Formula, Space group, Case, Theory, Bader charge of Cr (in the lowest state) [e], Magnetic moment of Cr (in the lowest state) [μB], Relaxation volume (in the lowest state) [Å³], Shortest Cr-N distance (in the lowest state) [Å]
tungsten mononitride, Pm-3m, Cr_i migration, r2SCAN, 1.53, 2.35, 7.7, 2.02